DFT results

Within rev-vdW-DF2, Ba4Mg2PtAuSn4 (space group Imm2) is found to have a density of states within about 0.4 eV of the Fermi level of 0.715 states/eV per atom.
Within TASK, RbIrS2 (space group R-3m) is found to have a calculated band gap of 1.89 eV.